formula  system  method  remark  result
non-crystalline In-Zn oxide of metal composition In:Zn = 5:1  In atom (bonded to 5 O; 3.72 Å from the defect) at an O vacancy (charge 0; the missing O was bonded to 1 In and 2 Zn; nearest metals In at 1.7 Å, Zn at 1.7 Å, Zn at 2.6 Å, In at 3.5 Å and In at 3.6 Å)  DFT (r2SCAN)  such values missed their lab check, which had only other elements; a learned potential made the glass  ¹¹⁵In NQCC (C_Q) 224 MHz; quadrupolar asymmetry parameter ηQ 0.41
amorphous phase of In-Ga-Zn-O with 1:3:2 cation stoichiometry  In atom (bonded to 6 O; 3.44 Å from the defect) at interstitial H (charge +1; as a hydroxyl; nearest metals Ga at 2.3 Å, Zn at 2.7 Å, In at 2.7 Å, Ga at 2.9 Å and In at 2.9 Å)  HSE06 on r²SCAN geometries  such values missed their lab check, which had only other elements; a learned potential made the glass  ¹¹⁵In NQCC (C_Q) 131 MHz
a-InGaZnO4 model prepared by cooling at 3 K/ps  In atom (bonded to 6 O; to 5 O without the defect; 3.24 Å from the defect) at interstitial H (charge -1; as H on metal; nearest metals Ga at 1.7 Å, Zn at 1.8 Å, Ga at 2.5 Å, In at 2.9 Å and In at 3.2 Å)  HSE06 on r²SCAN geometries  such values missed their lab check, which had only other elements; a learned potential made the glass; usually not the lowest form at this charge  ¹¹⁵In NQCC (C_Q) 260 MHz
amorphous phase of In-Ga-Zn-O with 2:2:1 cation stoichiometry  In atom (bonded to 6 O at 2.07 to 2.34 Å), defect-free, melt-quenched sample 1  LAK on r²SCAN geometries  such values missed their lab check, which had only other elements; a learned potential made the glass; the sign means little, as η is near 1  ¹¹⁵In NQCC (C_Q) -160 MHz
amorphous phase of In-Ga-Zn-O with 1:3:6 cation stoichiometry  In atom (bonded to 6 O at 2.17 to 2.24 Å), defect-free, melt-quenched sample 1  r²SCAN with semicore states  such values missed their lab check, which had only other elements; a learned potential made the glass  ¹¹⁵In NQCC (C_Q) 89 MHz
amorphous phase of In-Ga-Zn-O with 2:3:1 cation stoichiometry  In atom (bonded to 5 O at 2.04 to 2.33 Å), defect-free, melt-quenched sample 2  r²SCAN with semicore states  such values missed their lab check, which had only other elements; a learned potential made the glass  ¹¹⁵In NQCC (C_Q) -240 MHz
amorphous phase of In-Ga-Zn-O with 10:1:1 cation stoichiometry  In atom (bonded to 5 O at 2.04 to 2.38 Å), defect-free, melt-quenched sample 4  r²SCAN with semicore states  such values missed their lab check, which had only other elements; a learned potential made the glass  ¹¹⁵In NQCC (C_Q) -336 MHz
amorphous phase of In-Ga-Zn-O with 2:1:1 cation stoichiometry  In atom (bonded to 7 O; to 6 O without the defect; 3.56 Å from the defect) at an O vacancy holding one H (charge -1; as H on metal; the missing O was bonded to 3 In and 1 Ga; nearest metals In at 1.8 Å, In at 2.4 Å, Ga at 2.6 Å, In at 3.5 Å and In at 3.6 Å)  LAK on r²SCAN geometries  such values missed their lab check, which had only other elements; a learned potential made the glass; it may ionize in a larger cell; metals trap two of the electrons, and in HSE06 such forms are almost never as stable as charge +1; includes a lasting rearrangement of the glass  ¹¹⁵In NQCC (C_Q) 101 MHz